Simulation summary

Formula & Case & Functional & Remark & Solution energy of Lu taking up bixbyite Lu$_2$O$_3$ and giving off monoclinic ZrO$_2$ [eV per Lu] & Doping-induced shift of the dopant-side vacuum level relative to the far-side vacuum level [eV] \\
\hline
a free-standing (-111) film of 6 cation layers cut from monoclinic (P21/c) ZrO2 & bare, doped with 2 Lu for Zr and 1 O vacancy per 44 Å² cell, dopants in the second cation layer & PBEsol on r2SCAN+rVV10 geometries & not checked against measurements; includes a move of the O vacancy to the surface & 0.144 & -0.66 \\